Simulation summary

## Pd_3 on Si(111):CH3, one CH3 per outermost Si atom, lowest-energy geometry found, no chemical reaction with the support
r2SCAN+rVV10 results
remark: this method missed its lab check; may include a change of the surface itself; an atom lies within the surface; includes the cost of raising sunken adatoms to the surface; includes a change of depth between the clusters; rests on an intact structure that is metastable against reacting with the surface
detachment energy of one atom to an isolated adatom: -4.80 eV